crystal	system	theory	remark	VBM depth below vacuum [eV]
YBiTa2O4S4	sheet	PBEsol	doubtful	4.99
SnSb2Te4	2D sheet	PBE	-	4.16
GeSSe	2D sheet, lattice parameters set to SnSSe values	PBE	-	6.37
Mo3S4Te2	2D sheet, uniaxial strain ε_xx = -0.8%, x ∥ shortest lattice vector	PBE0@PBE	doubtful	5.43
HgZnCl4	2D sheet, lattice parameters set to HgZnBr4 values	LDA	-	7.65
In2GaBi3S9	2D sheet	PW91	doubtful	6.30
SnZnSe2	2D sheet	r2SCAN	doubtful	5.53
YGe2SbS5	2D sheet	PBE	doubtful	5.65
GeS	sheet	PBEsol	-	4.54
GeSb2Te4	2D sheet	PW91	doubtful	4.60
PbO	2D sheet, uniaxial strain of +1.5% in the sheet plane, transverse to the shortest primitive vector	r2SCAN	-	4.77
Sn2PtS3Se3	2D sheet	r2SCAN	doubtful	5.96
Bi3SbSe6	sheet	PBEsol+D3(BJ)	-	5.64
In3GaTe2Se2	2D sheet, uniaxial strain of -2% in the sheet plane, transverse to the shortest primitive vector	PBEsol	doubtful	5.65
TlBr	2D sheet	HSE06	-	5.97
WMoS3Se	2D sheet	r2SCAN	doubtful	6.05
InBiSb4Se6Te3	2D sheet, biaxial strain ε_∥ = +4.8%	PBEsol	doubtful	5.61
Ge2PtS3Se3	2D sheet, biaxial strain ε_∥ = +2%	HSE06@PBE	doubtful	6.17
GeBi2Te4	sheet, -0.8% uniaxial strain in its plane, at right angles to a shortest lattice vector	HSE06@PBE	doubtful: the k-points may have missed a band edge, or a crossing of bands	5.42
Sn3MgO4	sheet	RPBE+D3(BJ)	doubtful	4.49
Si2AsP	2D sheet, biaxial strain ε_∥ = +1%	HSE06	doubtful	6.20
SbP	2D sheet	PBE	-	3.95
InSbSe2Te	2D sheet	PBE	doubtful	5.62
In6TeSSe4	sheet	HSE06@PBE	doubtful	6.26
W2MoS3Se3	2D sheet, uniaxial strain of +1.2% in the sheet plane, transverse to the shortest primitive vector	PBEsol	doubtful	5.37
Mo3S5Te	2D sheet, biaxial strain ε_∥ = +2%	vdW-DF2	doubtful	5.36
Sn3PbS2Se2	2D sheet, biaxial strain ε_∥ = +4.5%	PBE	doubtful	4.77
Hf3TiSe8	2D sheet, uniaxial strain of +1% in the sheet plane, transverse to the shortest primitive vector	rev-vdW-DF2	-	5.58
AgInI2	2D sheet, uniaxial strain ε_xx = -0.8%, x ∥ shortest lattice vector	LAK	-	5.65
Hf2ZrTi2S10	sheet, +1% uniaxial strain in its plane, at right angles to a shortest lattice vector	HSE06	-	6.61
InGa5Te6	sheet	PBE0@PBE	-	5.70
Zn2NBr	2D sheet, biaxial strain ε_∥ = +2%	HSE06@PBE	doubtful	5.41